- TiSSe, 2D sheet, in-plane uniaxial ε = +1%, ⊥ shortest lattice translation: HSE (remark: doubtful: the step to a band edge, which was taken from another method's bands, may not hold here) calculated energy band gap 0.00 eV